theta-Al2O3, Hf_Al–N_O center, most stable geometry for each charge state by HSE06 (remark: not checked against measurements) -> shift of the defect formation energy on -1.5% hydrostatic volume change, q = -2, Fermi level pinned at the valence band maximum 315 meV, shift of the defect formation energy on +1.5% hydrostatic volume change, q = -2, Fermi level pinned at the valence band maximum -311 meV, change in defect formation energy at -2% biaxial strain in the (001) plane for charge state -2, with the Fermi level at the VBM 715 meV, change in defect formation energy at +2% biaxial strain in the (001) plane for charge state -2, with the Fermi level at the VBM -707 meV, formation energy change ΔE_form at the VBM for defect charge -2 (uniaxial stress ∥ [100], -1% strain) 133 meV, formation energy change ΔE_form at the VBM for defect charge -2 (uniaxial stress ∥ [100], +1% strain) -130 meV